Computed values

- Sr2GeO3 (P1): DFT-r2SCAN formation energy -2.5 eV/atom
- monoclinic Nb4Cr3Cu3 (Cm): DFT-r2SCAN largest atomic moment 2.71 μB, magnetisation 0.00 T, size of the spin polarisation at Fermi level 0.00 %
- orthorhombic HfZr2N4 (Pnma): DFT-r2SCAN formation energy -1.8 eV/atom
- tetragonal Ca4O3 (P4/nmm): DFT-r2SCAN volume 18 Å³/atom